Computed values

Task: estimate the DFT (LDA) result for a neutral vacancy (V_{Al}) (site 1 of 2) in dhcp Al (36-atom cell).
Answer: density of states within about 0.4 eV of the Fermi level 0.412 states/eV per atom

Q: What does PBE+D3(BJ) give for an atomically thin sheet of rhombohedral ordered Hf0.5Zr0.5NCl [R3m, no. 160] (2 layers)?
A: The electron affinity is 4.58 eV.